When I2* cracking to 2 atomic I* on a CoSi₂(110) slab with an Co/Si mixed termination is calculated with RPBE//rev-vdW-DF2 (remark: no saddle, as the path falls straight to the products; a reactant or product has no intact minimum), the energy of the proposed path's top relative to the gas-phase reactant is -0.65 eV.

We ran rev-vdW-DF2 on bilayer SnS₂ in antiparallel alignment as it slides from the AbC AcB to the AbC BaC configuration (biaxial strain of -4%, stacking sequence read from the bottom up, capital letters denote anions) (remark: not checked against measurements; this method probably binds layers somewhat too strongly) and found that its interlayer binding energy is 17.53 meV/Å², its sliding barrier is 14.63 meV per unit cell and its sliding barrier per area is 1.356 meV/Å².

When Os on Ga's site in InGaZnO4 (space group P2/m) (Ga and Zn ordered in rows, charge 0, spin 3/2, about Cs symmetry, nucleus: O with 1 Ga at 1.84 Å, 1 Os at 1.96 Å and 1 Zn at 2.03 Å, 1.96 Å from the atom with the most spin, mean of 2 alike) is calculated with HSE06, the principal ¹⁷O hyperfine value (smallest in size) is -6.17 MHz, the principal ¹⁷O hyperfine value (middle in size) is -14.5 MHz, the principal ¹⁷O hyperfine value (largest in size) is -18.4 MHz and the core-polarization part of the isotropic ¹⁷O hyperfine coupling is 5.87 MHz.

We ran LAK on a Ti vacancy in a stack of amorphous Ta2O5 between TiN(001) electrodes with 5.2 more O per nm² (at interface 1 in the electrode's terminating plane, bound to 5 N + 1 O, defect density 8.6×10¹³ per cm²) (remark: one site in one model; not checked against measurements) and found that its formation energy at the electrode's Fermi level (against hcp Ti) is 3.72 eV.

We ran rev-vdW-DF2 on the band of the torsion of CH3 bonded to three Mo (mixed with the rock of CH3 bonded to three Mo; one mode per cell) at the reacting site before the step Me* + H* → CH4 (earlier: CH4 dissociates at a bond to H) on Mo(110) (clean) (computational cell 1.1 nm² in area) (remark: not checked against measurements) and found that its infrared intensity (per cell, field normal to the surface) is 0.0 km/mol.

We ran ωB97M-V//ωB97X-D3(BJ) on the gas-phase ion-pair formation e⁻ + HfH(NMe2) → HfH⁻ + NMe2⁺ (rearranged) + e⁻ (remark: not checked against measurements; the spin-orbit correction may lower a closed shell slightly too much) and found that its thermochemical threshold energy at 0 K is 9.55 eV.

When interstitial O near the interface of Al2O3 on As-terminated In0.5Ga0.5As(001) (8.6 Å into the In0.5Ga0.5As from interface 1, the upper As-terminated (001) face of In0.5Ga0.5As against Al2O3, bonded to 1 As + 1 Ga at charge 0, bonded to 2 Ga + 2 In at charge -2) is calculated with TASK (remark: one site in one model; shallow levels aren't counted), the stable charge across the gap of In0.5Ga0.5As is 0.00 e.

We ran PBE0-D3(BJ)/SMD//B3LYP-D4 with no outer waters on the aqueous conversion of [Bi(C3H4N2)2(H2O)6]³⁺ (dodecahedral, singlet, ligand bound by 2 ring N, protonated at ring N ×2) to [Bi(C3H4N2)2(H2O)5]³⁺ (pentagonal bipyramidal, singlet, ligand bound by 2 ring N, protonated at ring N ×2) (balanced by liquid water; ligand, in any protonation state: imidazole) (remark: not checked against measurements) and found that its standard Gibbs energy change at 25 °C is -4.9 kJ/mol.

We ran DD-PBE0 on HSE06 geometries on a pair made of vanadium incorporated on the silicon sublattice and gallium incorporated on the silicon sublattice in 4H-silicon carbide (4H polytype, charge -1, spin 1/2, on the hexagonal site of Si and the quasi-cubic site of Si, about Cs symmetry, nucleus: Ga with 4 C at 1.99 to 2.02 Å, part of the defect, 3.08 Å from the atom with the most spin) (remark: rough, as it's sensitive to the k-mesh; the isotropic part lacks core polarization) and found that its isotropic ⁶⁹Ga hyperfine coupling a is -0.22 MHz and its axial ⁶⁹Ga hyperfine coupling b (A∥ = a + 2b) is -2.03 MHz.

When the nitrogen–hafnium complex (N_{O}–Hf_{Al}) in alpha-alumina (space group R3̄c) (charge +1, spin 1/2, about C1 symmetry, nucleus: N with 3 Al at 1.91 to 2.06 Å and 1 Hf at 2.16 Å, part of the defect and with the most spin) is calculated with DD-PBE0 on HSE06 geometries, the isotropic ¹⁴N hyperfine coupling a is 23.4 MHz, the axial ¹⁴N hyperfine coupling b (A∥ = a + 2b) is 38.3 MHz, the quadrupole coupling eQVzz/h of ¹⁴N is 6.09 MHz and the net spin on the atom (in its Voronoi cell) is 0.831 electrons.

We ran r2SCAN ΔSCF on an O atom (neighbours Ga at 1.90 Å (which has 4 O), Zn at 1.99 Å (5 O), Ga at 2.00 Å (3 O); 2.53 Å from the defect) at an O vacancy (charge 0; the missing O was bonded to 3 Ga; nearest metals Ga at 2.2 Å, Ga at 2.3 Å, Ga at 2.3 Å, Zn at 2.8 Å and Ga at 3.1 Å) in amorphous multicomponent oxide with In, Ga and Zn cations in a mole ratio of 1:4:1 (remark: not checked against measurements; a learned potential made the glass; includes a lasting rearrangement of the glass) and found that its core-level O 1s binding-energy shift (relative to its element's mean in the defect-free film) is -0.63 eV.

We ran r2SCAN+rVV10 on the band of the Si-O stretch of OH bonded to Si (mixed with the bend of OH bonded to Si; motion of the slab's own bonds; the lower in wavenumber of 2 such; 2 modes per cell) at the reacting site before the step O-SiMe3* + SiH2(NEt2)2 → O-SiH2(NEt2)* + SiMe3(NEt2) (earlier: SiMe3(NMe2) binds at O-H and loses NMe2 as HNMe2) on α-cristobalite SiO2(101) with 4.9 single silanols per nm² (1.6 nm² cell) (remark: such values missed their lab check in r2SCAN+rVV10) and found that its harmonic wavenumber (intensity-weighted mean) is 902 cm-1 and its harmonic wavenumber with D in place of H is 852 cm-1.